First-principles data

HSE06 run on KAcSeTe (R3m), (11-20) facet, 9.3 Å thick film finished: surface energy γ = 0.52 J/m^2
PBEsol run on Ti2BN (Cmcm), (001) facet, 7.5 Å thick film finished: surface energy γ = 3.17 J/m^2